orthorhombic SrBi2Ta2O9(100)/tetragonal AgAuF4(100) interface
functional: r²SCAN+rVV10 with HSE06 band edges
VBO (SrBi2Ta2O9 − AgAuF4): -0.41 eV
CBO (SrBi2Ta2O9 − AgAuF4): 1.03 eV

cubic InP(110)/rhombohedral RbSmS2(10-14) interface
functional: r²SCAN+rVV10 with HSE06 band edges
remark: 4f levels left out
VBO (InP − RbSmS2): 1.08 eV
CBO (InP − RbSmS2): -0.63 eV

P63mc CdSe(10-10) on Pnma MgB4(100)
functional: r²SCAN+rVV10 with HSE06 band edges
VBO (CdSe − MgB4): -1.96 eV
CBO (CdSe − MgB4): -1.18 eV

F-43m ZnSe(110) on F-43m GaP(110)
functional: r²SCAN+rVV10 with HSE06 band edges
VBO (ZnSe − GaP): -0.48 eV